First-principles data

Compound, Space group, Case, observed, Theory, Remark, Result
orthorhombic SiSn₂GeO₈, Cmm2, -, -, LDA+U, -, hole mass (harmonic mean over directions) 1.495 m_e
Li4SrS2Br2, P4/mmm, -, -, PW91, -, hole mass (harmonic mean over directions) 0.964 m_e
LaSc2LuO6, R3, -, -, DFT (PBE), doubtful, hole mass (harmonic mean over directions) 2.315 m_e
orthorhombic Zr₂LaNaO₆, Amm2, -, -, r2SCAN meta-GGA, -, hole mass (harmonic mean over directions) 1.476 m_e
dolomite-type CdMgC₂O₆, R3̄, -, -, PBE+D3(BJ), doubtful, hole mass (harmonic mean over directions) 2.923 m_e
hexagonal Al₂NP, P6̄m2, -, -, TASK, doubtful, hole mass (harmonic mean over directions) 1.387 m_e
Se, P3121, +0.75% biaxial strain in the (0001) plane, "unstrained Se (trigonal, P3121): hole mass = 1.4 m_e (density-of-states)", DFT-LDA, -, hole mass (harmonic mean over directions) 0.227 m_e
tetragonal Zn₂Na₂CSe, P4mm, -2.4% strain applied along the [001] axis, -, DFT (PBEsol), -, "hole mass (harmonic mean over directions) 0.797 m_e; energy relative to the unstrained cell 1.715 meV/atom; uniaxial stress, positive in tension -0.949 GPa"
trigonal Mo₂SSe₂Te, P3m1, +0.75% (0001) biaxial strain, -, rSCAN, -, hole mass (harmonic mean over directions) 0.889 m_e
trigonal LiNaS₂, P3m1, -, -, r2SCAN meta-GGA, -, hole mass (harmonic mean over directions) 1.367 m_e
SnSi4C5, R3m, -, -, GFN1-xTB (tight binding), -, hole mass (harmonic mean over directions) 1.172 m_e
Mg3Zn5O8, Cm, -, -, DFT (PBEsol), -, hole mass (harmonic mean over directions) 0.707 m_e
tetragonal SnZnMgSe₄, I4̄, -, -, DFT (PBEsol), -, hole mass (harmonic mean over directions) 0.390 m_e
SrAl2HfO6, P-3m1, -, -, DFT (PBE), doubtful, hole mass (harmonic mean over directions) 1.481 m_e
Pb2ZrSnO6, Amm2, -, -, LAK, doubtful, hole mass (harmonic mean over directions) 0.693 m_e
monoclinic HfGe₂Si₃N₈, C2, -1% (001) biaxial strain, -, DFT (PBEsol), doubtful, hole mass (harmonic mean over directions) 1.487 m_e
monoclinic Mo₃WS₄Te₄, Pm, +1.5% (001) biaxial strain, -, rev-vdW-DF2, -, "hole mass (harmonic mean over directions) 1.056 m_e; energy relative to the unstrained cell 5.652 meV/atom; mean in-plane stress, positive in tension 2.826 GPa"
6H-carborundum, P6₃mc, -1% (101̄0) biaxial strain, "unstrained SiC (6H, P63mc): hole mass = 1 m_e (single overall value)", GFN1-xTB (tight binding), -, hole mass (harmonic mean over directions) 0.865 m_e
HfSiC2, P3m1, -3% biaxial strain in the (0001) plane, -, DFT (PBE), doubtful, hole mass (harmonic mean over directions) 1.545 m_e; energy relative to the unstrained cell 27.15 meV/atom
rhombohedral GaCuC₂O₆, R3̄, -, -, DFT (PBEsol), doubtful, hole mass (harmonic mean over directions) 4.654 m_e
monoclinic Zn₂HgCd₂S₅, Cm, -, -, PW91, -, hole mass (harmonic mean over directions) 0.289 m_e
cubic FeMgBaH₆, F4̄3m, -, -, DFT (PBEsol), doubtful, hole mass (harmonic mean over directions) 6.713 m_e
GeSi2O6, C2, -, -, DFT (PBE), doubtful, hole mass (harmonic mean over directions) 3.442 m_e
tetragonal dicopper sulfide, P4₃2₁2, -1% strain applied along the [110] axis, "unstrained Cu2S (chalcocite, P21/c): hole mass = 1.5 m_e (approximate)", r2SCAN meta-GGA, doubtful, hole mass (harmonic mean over directions) 1.011 m_e
Sr2GeMnO6, P-3m1, at 4.5 GPa, -, DFT (PBEsol), not the ground state, hole mass (harmonic mean over directions) 2.654 m_e; largest spin moment on one atom 2.347 μB
paraelectric lithium metaniobate, -, -, -, GLLB-SC, doubtful, hole mass (harmonic mean over directions) 2.157 m_e
Ag3NbS4, P-43m, -, -, DFT (PBEsol), -, hole mass (harmonic mean over directions) 0.708 m_e; shear modulus (Hill average) 14.64 GPa; Young's modulus (Hill average) 37.74 GPa; elastic constant C11 66.32 GPa; elastic constant C12 11.54 GPa
tetragonal TiSn₂Ba₃O₉, P4/mmm, -1.6% (100) biaxial strain, -, DFT (PBEsol), doubtful, hole mass (harmonic mean over directions) 1.150 m_e
monoclinic GaIn₂P₃, Cc, -, -, r2SCAN meta-GGA, -, hole mass (harmonic mean over directions) 0.206 m_e
rhombohedral AlB₄N₅, R3m, +1% (101̄0) biaxial strain, -, GFN1-xTB (tight binding), -, "hole mass (harmonic mean over directions) 2.749 m_e; energy relative to the unstrained cell 2.896 meV/atom; mean in-plane stress, positive in tension 6.578 GPa"
ZrOS, P213, -, -, DFT (PBE), -, hole mass (harmonic mean over directions) 0.643 m_e
monoclinic hafnium(IV) silicate, P2, -1.5% strain applied along the [010] axis, -, DFT (PBE), doubtful, hole mass (harmonic mean over directions) 3.040 m_e